SiH3N(CH3)2* on Si-terminated tetragonal WSi2(112) with Br* preadsorbed at 6.4 nm⁻², 1.24 nm² cell; RPBE//rev-vdW-DF2 (remark: the same calculation in rev-vdW-DF2 missed its lab check on clean surfaces; the surface itself rearranges; the layer has a lower arrangement that the search missed; it binds differently on the clean surface); adsorption energy difference from the bare surface (positive if weaker) 0.62 eV
Al(CH3)3 adsorbed on Al/Co-terminated CoAl(110) precovered with 6.6 CO per nm², 0.91 nm² cell; RPBE//rev-vdW-DF2 (remark: the same calculation in rev-vdW-DF2 missed its lab check on clean surfaces; an adsorbed state may be short-lived; it may split as it lands; it binds differently on the clean surface); adsorption energy difference from the bare surface (positive if weaker) 0.74 eV